Simulation summary

1. ordered Tl₂S₀.₅Te₀.₅ [P1̄, No. 2]: HSE V/N 35.8 Å^3/atom
2. V₅TiS₆ [P3̄1m, No. 162]: PET-OMat-S (machine-learned potential) V/N 13.6 Å^3/atom
3. Ce₂SO₃ [Pn3̄m, No. 224]: SevenNet-0 (machine-learned potential) V/N 16.0 Å^3/atom
4. Mg3ZrPt2 [Pmc21]: PET-OMat-S (machine-learned potential) V/N 19.0 Å^3/atom